compound & symmetry & system & method & remark & top zone-centre optical mode [cm^-1] \\
\hline
CuPd3 & I4/mmm & - & PBEsol & without LO-TO splitting & 234 \\
anti-CdI2-type Ti$_{2}$O & P-3m1, No. 164 & -1% uniaxial deformation along [1-100] & r2SCAN & without LO-TO splitting & 501 \\
MoSeTe & P-3m1 & - & BEEF-vdW & without LO-TO splitting & 279 \\
hexagonal InGaO$_{3}$ & - & - & PBEsol & without LO-TO splitting & 650 \\
CoNiAgIr & Pmm2 & +1% uniaxial strain along [010], other dimensions held & r2SCAN & without LO-TO splitting & 234 \\
MgZn3Se4 & Pm & - & HSE06 & without LO-TO splitting & 300 \\
Hg3ZnS2Te2 & Pmm2 & +2.4% biaxial strain in the (001) plane & PBEsol & without LO-TO splitting & 240 \\
Pd$_{2}$AuIn & P4/mmm, No. 123 & - & PET-OMAD-S (machine-learned potential) & without LO-TO splitting & 185 \\
LuB$_{6}$ & Pm-3m, No. 221 & - & PET-OMat-S (machine-learned potential) & without LO-TO splitting & 1381 \\
Ba$_{3}$Ga$_{2}$O$_{6}$ & I4/mmm, No. 139 & cell parameters taken from Sr$_{3}$Ga$_{2}$O$_{6}$ & r2SCAN & without LO-TO splitting & 694 \\
Li$_{2}$TlPO$_{4}$ & I-42m, No. 121 & - & HSE06 & without LO-TO splitting & 994 \\
SrPb$_{2}$F$_{6}$ & Immm, No. 71 & - & PBEsol & without LO-TO splitting & 320 \\
ordered Sc$_{0.5}$In$_{0.5}$N & Pmmn, No. 59 & - & PET-OMAD-S (machine-learned potential) & without LO-TO splitting & 564 \\
Ti$_{2}$MoRu & Fm-3m, No. 225 & - & r2SCAN & without LO-TO splitting & 270 \\
Zr$_{2}$SnS$_{5}$Te & P1, No. 1 & - & r2SCAN+D3(BJ) & without LO-TO splitting & 325 \\
Al$_{2}$TeSe$_{4}$ & I4/m, No. 87 & - & r2SCAN & without LO-TO splitting & 419 \\